With PBE0-D3(BJ)//ωB97X-D3(BJ), we obtain for the gas-phase dissociative electron attachment e⁻ + Ga(NMe2)2 → Ga(NMe2) + NMe2⁻ (remark: not checked against measurements) a thermochemical threshold E_th(0 K) of 0.60 eV.
With RPBE, we obtain for the V_Co–Ag_Co center in hcp Co (in the lowest-energy configuration along its migration path) (remark: a rival form or path lies close; this method missed its lab check) a relaxation volume ΔV_rel of 3.8 Å³.